DFT results

gas-phase reaction Co(acac)2 + SiH₂Cl₂ → Co(SiHCl₂)(acac) + Hacac, Hacac: acetylacetone (enol), acac: acetylacetonate; ωB97X-D3(BJ); new Co–Si bond length in the first product: 2.38 Å; MBO of the newly formed Co–Si bond in product 1: 0.94; Hirshfeld partial charge on the Co atom of the first product: 0.38 e; length of the newly formed H–O bond in the second product: 1.01 Å; Mayer bond order of the second product's new hydrogen–oxygen bond: 0.86